1. GaAl4P2Sb3 (R3m): PBE+D3 computed band gap 0.33 eV
2. Hf2GeSiTe2 (P-4m2), Ta substituting for Hf, 1 in 8: PBEsol density of states within about 0.4 eV of the Fermi level 0.244 states/eV per atom
3. Ag$_5$Co$_4$Sn$_3$ (P3m1, no. 156): PBE (remark: doubtful: it includes the strain energy of another functional's geometry) energy of formation 0.28 eV/atom
4. GeS$_3$Sn (P2$_1$/c, no. 14), 2D slab, 1 layer thick: HSE06 ionization energy 6.10 eV
5. Cd4HgTe5 (Imm2), (100) surface, 9.4 Å film: PBE electron affinity 4.07 eV
6. ordered Zr$_{0.5}$Ti$_{0.5}$O$_2$ (100) surface (Pmma, no. 51), 3.9 Å thin film: r2SCAN mean distance to the nearest neighbour 1.901 Å, distance between the film's outermost nuclei 2.466 Å, shortest distance between two atoms 1.763 Å
7. scheelite-type LuO$_4$V (001) surface, 5.5 Å thin film: PBE (remark: doubtful: it includes the strain energy of another functional's geometry) surface energy 0.55 J/m2
8. Ge$_3$Sn$_4$ (001) surface (C2/m, no. 12), 12.3 Å thin film: r2SCAN (remark: doubtful) density of states within about 0.2 eV of the Fermi level 0.413 states/eV per atom
9. MgO$_6$V$_2$ (C2/m, no. 12): LDA energy of formation -2.75 eV/atom; vs measured: formation enthalpy -526.19 kcal/mol (298 K)
10. S$_5$SeW$_3$, 2D slab: Stillinger-Weber (force field) (remark: doubtful: the cell and its end members may not have kept one structure) energy of mixing from WSe2 and WS2 as such sheets 4.853 meV/atom
11. WMoTe2SSe (P1), Sn substituting for Mo (site 2 of 2), 1 in 4: HSE06@PBE computed widest gap near the Fermi level 0.515 eV, computed gap between filled and empty levels 0.515 eV
12. ordered YbSe$_{0.5}$S$_{0.5}$ (P4/mmm, no. 123): r2SCAN highest zone-centre vibration of the computed cell 231.2 cm⁻¹, energy of mixing from YbSe and YbS in the Fm-3m structure 21.64 meV/atom
13. C$_3$LiN$_3$Na$_2$O$_3$ (Cm, no. 8): MACE-MPA-0 (machine-learned potential) (remark: doubtful: the cell and its end members may not have kept one structure) energy of mixing from NaNCO and LiNCO in the R3m structure -1.949 meV/atom
14. Ba$_2$FeNbO$_6$ (P4/mmm, no. 123), neutral Cu in an interstitial position (Cu$_{i}$), 30 atoms per supercell: r2SCAN+rVV10 (remark: not the ground state) density of states within about 0.4 eV of the Fermi level 0.171 states/eV per atom, spin polarisation near the Fermi level -56.13 %, net spin moment of the cell 13.61 μB, largest spin moment on one atom 3.684 μB
15. C$_6$Si$_5$Sn (P3m1, no. 156), C-site N (N$_{C}$) (site 6 of 6), site fraction 1/24: r2SCAN (remark: doubtful) net spin moment of the cell 0.125 μB, largest spin moment on one atom 0.007 μB
16. 2H delafossite AlCuO$_2$, at a (0001) biaxial strain of -2.4%: r2SCAN computed widest gap near the Fermi level 2.264 eV, computed gap between filled and empty levels 2.264 eV
17. ordered InSe$_{0.5}$S$_{0.5}$ (Pmn2$_1$, no. 31): PBEsol+D3 volume 24.0 Å³/atom
18. Al$_5$NiPt$_2$Ru$_2$ (110) surface (P4mm, no. 99), 4.4 Å thin film: PBE density of states within about 0.2 eV of the Fermi level 0.806 states/eV per atom
19. ordered Al$_{0.25}$In$_{0.75}$P$_{0.75}$As$_{0.25}$ (Amm2, no. 38): PBEsol mean distance from Al to its 4 nearest neighbours 2.431 Å
20. cotunnite-type CaH$_2$ (010) surface (Pnma, no. 62), 3.5 Å thin film: SCAN electron affinity 1.68 eV
21. MoAsP (Cm): PET-MAD-S 1.6 (machine-learned potential) bulk modulus 136 GPa
22. AuPdSn$_8$ (C222, no. 21): MACE-MPA-0 (machine-learned potential) (remark: without LO-TO splitting) top optical phonon 138 cm-1
23. ordered CaBr$_{0.5}$Cl$_{1.5}$ (Pm, no. 6): PBEsol volume 28.5 Å³/atom
24. MnNi2Si (Fm-3m), (110) surface, 8.1 Å film: PBE surface energy 1.50 J/m2